Calculated properties

Formula	System	Functional	Remark	Result
glassy phosphosilicate network of composition Si32P4O74 with 0.125 P atoms per Si	one H2O molecule, at the migration bottleneck of one glass model, inside a ring with 8 Si and 8 O members, centred 1.46 Å from the nearest atom before gas insertion, tightest contact 1.56 Å from guest H to host O	PBE0-D3(BJ) on r²SCAN+rVV10 geometries	not checked against measurements; the glass is a bond-switching model; a lower path may be missing	permeation barrier (highest point on the lowest-barrier path through the glass, relative to the free gas) 0.27 eV; energy barrier for diffusion along the easiest path through the glass (highest point minus lowest-energy site) 0.83 eV
7 at.% F-doped silica glass (SiOF) modeled as Si36F8O68	one HCl molecule, at the migration bottleneck of one glass model, inside a ring with 7 Si and 7 O members, centred 2.02 Å from the nearest atom before gas insertion, tightest contact 1.80 Å from guest H to host O	r²SCAN+rVV10	not checked against measurements; the glass is a bond-switching model	permeation barrier (highest point on the lowest-barrier path through the glass, relative to the free gas) 0.82 eV; energy barrier for diffusion along the easiest path through the glass (highest point minus lowest-energy site) 1.30 eV; ZPVE contribution to the permeation energy barrier 0.07 eV
a-C:H with 36 at.% H (modeled as C96H54)	one N2 molecule	r²SCAN on r²SCAN+rVV10 geometries	not checked against measurements; the glass is a bond-switching model; for the intact gas, which may also react with the glass	activation energy for permeation, from the gas phase to the top of the easiest path through the glass (median of 5 cells) 2.13 eV; activation energy for diffusion, from the most stable site to the top of the easiest path through the glass (median of 5 cells) 1.74 eV
glassy SiO2	one Ne atom	PBE0-D3(BJ) on r²SCAN+rVV10 geometries	not checked against measurements; a learned potential made the glass	activation energy for permeation, from the gas phase to the top of the easiest path through the glass (median of 5 cells) 0.39 eV; activation energy for diffusion, from the most stable site to the top of the easiest path through the glass (median of 5 cells) 0.47 eV
amorphous silicon oxycarbide with 9% C and no H (modelled as Si42C10O64)	one HCl molecule, at one cell's bottleneck, in a ring of 8 Si, 2 C and 6 O atoms, centred 1.79 Å from the nearest atom of the undisturbed glass, closest contact H to O 1.58 Å	r²SCAN on r²SCAN+rVV10 geometries	not checked against measurements; the glass is a bond-switching model; for the intact gas, which may also react with the glass	permeation barrier (highest point on the lowest-barrier path through the glass, relative to the free gas) 4.40 eV; energy barrier for diffusion along the easiest path through the glass (highest point minus lowest-energy site) 4.63 eV
hydrogenated amorphous silicon nitride (a-SiN:H, 20 at.% H, Si44N62H26 supercell)	one HF molecule, at the migration bottleneck of one glass model, inside a ring with 9 Si and 9 N members, centred 1.58 Å from the nearest atom before gas insertion, tightest contact 1.40 Å from guest H to host N	PBE0-D3(BJ) on r²SCAN+rVV10 geometries	not checked against measurements; the glass is a bond-switching model; for the intact gas, which may also react with the glass	permeation barrier (highest point on the lowest-barrier path through the glass, relative to the free gas) -0.04 eV; energy barrier for diffusion along the easiest path through the glass (highest point minus lowest-energy site) 0.56 eV
hydrogenated amorphous SiCN with 21 atomic percent hydrogen (simulated as Si46N32C26H28)	one NO molecule	r²SCAN on r²SCAN+rVV10 geometries	not checked against measurements; the glass is a bond-switching model; the search can miss sites where the gas takes an electron or reacts; for the intact gas, which may also react with the glass; may be too low, as a cell with no path isn't counted; in some cells the gas reacts beyond the saddle	activation energy for permeation, from the gas phase to the top of the easiest path through the glass (median of 3 cells) 1.18 eV; activation energy for diffusion, from the most stable site to the top of the easiest path through the glass (median of 3 cells) 1.30 eV
amorphous Si44O66 cell representing SiOₓ at x = 1.5	one H2 molecule, at the migration bottleneck of one glass model, inside a ring with 7 Si and 7 O members, centred 2.29 Å from the nearest atom before gas insertion, tightest contact 2.36 Å from guest H to host O	rev-vdW-DF2 on r²SCAN+rVV10 geometries	not checked against measurements; the glass is a bond-switching model	permeation barrier (highest point on the lowest-barrier path through the glass, relative to the free gas) 0.36 eV; energy barrier for diffusion along the easiest path through the glass (highest point minus lowest-energy site) 0.50 eV